Simulation summary

We ran ωB97M-V/SMD//B3LYP-D4 with no outer waters on the aqueous species Fe(C10H12N2O8)(H2O)⁻ (pentagonal bipyramidal, sextet, ligand bound by 2 amine N and 4 carboxyl O; ligand, in any protonation state: ethylenediaminetetraacetate) (remark: a ligand is largely a radical, so the oxidation state is only formal) and found that its smallest Fe–O_carboxyl WBI is 0.24, its Fe–O(ligand carboxyl) Wiberg bond order (max.) is 0.31, its WBI of the Fe–N bond to the ligand's amino group is 0.22 and its Fe–OH2 Wiberg bond index is 0.16.
When aqueous-phase [Fe(C4H4O6)(H2O)3] (octahedral, quintet, ligand bound by 1 alcohol OH and 2 carboxyl O, protonated at alcohol O and coordinated alcohol O; ligand, in any protonation state: L-tartrate) is calculated with ωB97M-V/SMD//B3LYP-D4 with no outer waters, the smallest Fe–O_carboxyl WBI is 0.18, the Fe–O(ligand carboxyl) Wiberg bond order (max.) is 0.21, the Wiberg bond order from Fe to the ligand's alcohol OH is 0.13 and the Fe–OH2 Wiberg bond index is 0.15.